Formula  Symmetry  System  Theory  Smallest direct gap between the first and second conduction bands near the band edge (HSE06, no spin-orbit coupling, up to 5 eV) [eV]
orthorhombic diantimony triselenide  Pnma  carriers: electrons  hybrid DFT (HSE06)  0.00